{"compound": "4H-silicon carbide", "space_group": "P63mc", "system": "diffusion of Si-site Bi via Si vacancies, path: the lowest for long-range travel within one plane, charge -2", "method": "DFT-r2SCAN", "remark": "a rival form or path lies close; the supercell may bias an open shell's anisotropy; not checked against measurements", "activation energy for migration under hydrostatic strain, volume change -1.5% [eV]": 3.311, "activation energy for migration under hydrostatic strain, volume change +1.5% [eV]": 2.992, "hopping barrier for (001) biaxial strain of -2% [eV]": 3.032, "hopping barrier for (001) biaxial strain of +2% [eV]": 3.278, "diffusion barrier for the most favourable orientation under uniaxial [100] loading, strain -1% [eV]": 2.992, "diffusion barrier for the most favourable orientation under uniaxial [100] loading, strain +1% [eV]": 3.109}
{"compound": "monoclinic zirconia", "system": "diffusion of Zr-site Hf via Zr vacancies, path: the lowest for long-range travel along one line, charge -4", "method": "DFT-r2SCAN", "remark": "a rival form or path lies close; not checked against measurements", "activation energy for migration under hydrostatic strain, volume change -1.5% [eV]": 2.760, "activation energy for migration under hydrostatic strain, volume change +1.5% [eV]": 2.899, "hopping barrier for (001) biaxial strain of -2% [eV]": 2.807, "hopping barrier for (001) biaxial strain of +2% [eV]": 2.754, "migration energy at -1% strain under uniaxial stress along [100] [eV]": 2.825, "migration energy at +1% strain under uniaxial stress along [100] [eV]": 2.848}
{"compound": "bixbyite indium oxide", "system": "Fe hopping between interstitial positions, path: the lowest for long-range travel, charge +2", "method": "DFT-r2SCAN", "remark": "a rival form or path lies close; the supercell may bias an open shell's anisotropy; not checked against measurements", "activation energy for migration under hydrostatic strain, volume change -1.5% [eV]": 0.720, "activation energy for migration under hydrostatic strain, volume change +1.5% [eV]": 0.596, "migration energy at -2% biaxial strain in the (001) plane for the most favorable orientation [eV]": 0.773, "diffusion barrier for the most favourable orientation under uniaxial [110] loading, strain -1% [eV]": 0.680, "diffusion barrier for the most favourable orientation under uniaxial [110] loading, strain +1% [eV]": 0.634}
{"compound": "monoclinic HfO2", "space_group": "P21/c", "system": "Na migration by the interstitial mechanism, path: the lowest for long-range travel within one plane, charge +1", "method": "DFT-r2SCAN", "remark": "a rival form or path lies close; not checked against measurements", "activation energy for migration under hydrostatic strain, volume change -1.5% [eV]": 2.723, "activation energy for migration under hydrostatic strain, volume change +1.5% [eV]": 2.667, "hopping barrier for (001) biaxial strain of -2% [eV]": 3.023, "hopping barrier for (001) biaxial strain of +2% [eV]": 2.316, "migration energy at -1% strain under uniaxial stress along [100] [eV]": 2.679, "migration energy at +1% strain under uniaxial stress along [100] [eV]": 2.694}
{"compound": "wurtzite AlN", "space_group": "P63mc", "system": "Li migration by the interstitial mechanism, path: the lowest for long-range travel along one line, charge +1", "method": "DFT-r2SCAN", "remark": "not checked against measurements", "activation energy for migration under hydrostatic strain, volume change -1.5% [eV]": 1.465, "activation energy for migration under hydrostatic strain, volume change +1.5% [eV]": 1.398, "hopping barrier for (001) biaxial strain of -2% [eV]": 1.641, "hopping barrier for (001) biaxial strain of +2% [eV]": 1.240, "migration energy at -1% strain under uniaxial stress along [100] [eV]": 1.469, "migration energy at +1% strain under uniaxial stress along [100] [eV]": 1.396}
{"compound": "W", "space_group": "Im-3m", "system": "Ge migration by the vacancy mechanism, path: the lowest for long-range travel, on W's site, paired with a vacancy of W", "method": "DFT-PBEsol", "remark": "this method missed its lab check", "activation energy for migration under hydrostatic strain, volume change -1.5% [eV]": 2.056, "activation energy for migration under hydrostatic strain, volume change +1.5% [eV]": 2.047, "migration energy at -2% biaxial strain in the (110) plane for the most favorable orientation [eV]": 1.946, "migration energy at +2% biaxial strain in the (110) plane for the most favorable orientation [eV]": 1.920, "diffusion barrier for the most favourable orientation under uniaxial [100] loading, strain -1% [eV]": 2.039, "diffusion barrier for the most favourable orientation under uniaxial [100] loading, strain +1% [eV]": 2.034}
{"compound": "low quartz (silica)", "system": "Pt hopping between interstitial positions, path: the lowest for long-range travel along one line, charge 0", "method": "DFT-r2SCAN", "remark": "a rival form or path lies close; not checked against measurements", "activation energy for migration under hydrostatic strain, volume change -1.5% [eV]": 0.470, "activation energy for migration under hydrostatic strain, volume change +1.5% [eV]": 0.466, "hopping barrier for (001) biaxial strain of -2% [eV]": 0.508, "hopping barrier for (001) biaxial strain of +2% [eV]": 0.440, "diffusion barrier for the most favourable orientation under uniaxial [100] loading, strain -1% [eV]": 0.473, "diffusion barrier for the most favourable orientation under uniaxial [100] loading, strain +1% [eV]": 0.465}
{"compound": "cubic gallium arsenide", "system": "diffusion of Ga-site Ti via Ga vacancies, path: the lowest for long-range travel, charge -2", "method": "DFT-r2SCAN", "remark": "a rival form or path lies close; this method missed its lab check", "activation energy for migration under hydrostatic strain, volume change -1.5% [eV]": 1.859, "activation energy for migration under hydrostatic strain, volume change +1.5% [eV]": 1.835, "migration energy at -2% biaxial strain in the (001) plane for the most favorable orientation [eV]": 1.777, "migration energy at +2% biaxial strain in the (001) plane for the most favorable orientation [eV]": 1.723, "diffusion barrier for the most favourable orientation under uniaxial [110] loading, strain -1% [eV]": 1.830, "diffusion barrier for the most favourable orientation under uniaxial [110] loading, strain +1% [eV]": 1.815}
{"compound": "zircon-type hafnium silicate", "system": "Ga hopping between interstitial positions, path: the lowest for long-range travel along one line, charge +3", "method": "DFT-r2SCAN", "remark": "not checked against measurements", "activation energy for migration under hydrostatic strain, volume change -1.5% [eV]": 0.344, "activation energy for migration under hydrostatic strain, volume change +1.5% [eV]": 0.273, "hopping barrier for (001) biaxial strain of -2% [eV]": 0.430, "hopping barrier for (001) biaxial strain of +2% [eV]": 0.195, "diffusion barrier for the most favourable orientation under uniaxial [100] loading, strain -1% [eV]": 0.393, "diffusion barrier for the most favourable orientation under uniaxial [100] loading, strain +1% [eV]": 0.338}
{"compound": "germanium-I", "system": "Au hopping between interstitial positions, path: the lowest for long-range travel, charge +1", "method": "DFT-r2SCAN", "remark": "an unconfirmed saddle; this method missed its lab check", "activation energy for migration under hydrostatic strain, volume change -1.5% [eV]": 0.251, "activation energy for migration under hydrostatic strain, volume change +1.5% [eV]": 0.288, "migration energy at -2% biaxial strain in the (001) plane for the most favorable orientation [eV]": 0.223, "migration energy at +2% biaxial strain in the (001) plane for the most favorable orientation [eV]": 0.285, "diffusion barrier for the most favourable orientation under uniaxial [110] loading, strain -1% [eV]": 0.261, "diffusion barrier for the most favourable orientation under uniaxial [110] loading, strain +1% [eV]": 0.275}
{"compound": "C (carbon)", "space_group": "Fd-3m", "system": "diffusion of C-site As via C vacancies, path: the lowest for long-range travel, charge -1", "method": "DFT-r2SCAN", "remark": "depends on the cell's size; a rival form or path lies close; this method missed its lab check", "activation energy for migration under hydrostatic strain, volume change -1.5% [eV]": 8.665, "activation energy for migration under hydrostatic strain, volume change +1.5% [eV]": 8.253, "migration energy at +2% biaxial strain in the (001) plane for the most favorable orientation [eV]": 7.584, "diffusion barrier for the most favourable orientation under uniaxial [110] loading, strain -1% [eV]": 8.309, "diffusion barrier for the most favourable orientation under uniaxial [110] loading, strain +1% [eV]": 8.339}
{"compound": "zinc-blende GaP", "space_group": "F-43m", "system": "Mg migration by the interstitial mechanism, path: the lowest for long-range travel, charge +2", "method": "DFT-r2SCAN", "remark": "not checked against measurements", "activation energy for migration under hydrostatic strain, volume change -1.5% [eV]": 1.063, "activation energy for migration under hydrostatic strain, volume change +1.5% [eV]": 1.012, "migration energy at -2% biaxial strain in the (001) plane for the most favorable orientation [eV]": 1.070, "migration energy at +2% biaxial strain in the (001) plane for the most favorable orientation [eV]": 0.992, "diffusion barrier for the most favourable orientation under uniaxial [110] loading, strain -1% [eV]": 1.024, "diffusion barrier for the most favourable orientation under uniaxial [110] loading, strain +1% [eV]": 1.007}